DFT results

With PET-OMAD-S (machine-learned potential), we obtain for BaMg2Ag4 (I4/mmm) a formation energy from the elements of -0.20 eV/atom.
Calculations on TiTaWAl (F-43m) with DFT (LDA) yield a formation energy from the elements of -0.17 eV/atom.